Calculated properties

hexagonal Al3NiPt2Hf3 (P-62m, hexagonal), (10-10) surface, thickness t = 18.3 Å / HSEsol / calculated band gap E_g: 0.00 eV
triclinic ordered Ba0.25Sr0.75SbH (P1, triclinic) / PET-OMat-S (machine-learned potential) / shear modulus (VRH average): 14.37 GPa / Young's modulus (Voigt–Reuss–Hill average): 37.12 GPa / highest Γ-point phonon frequency of the simulation cell: 3739 cm-1 / Poisson's ratio ν_H in the Hill approximation: 0.292 / longitudinal wave velocity of the polycrystalline aggregate: 3.260 km/s / transverse sound velocity v_t of the polycrystalline aggregate: 1.768 km/s
LaIr2GaGe (P4/nmm), (100) surface, 12.6 Å film / PET-OMat-S (machine-learned potential) / surface energy per unit area: 1.22 J/m2
tetragonal CdPb2S2Se (I4/mmm, tetragonal), Al-for-Pb substitution, on 1 of 10 sublattice sites / HSEsol / DOS within ~0.4 eV of E_F: 0.163 states/eV per atom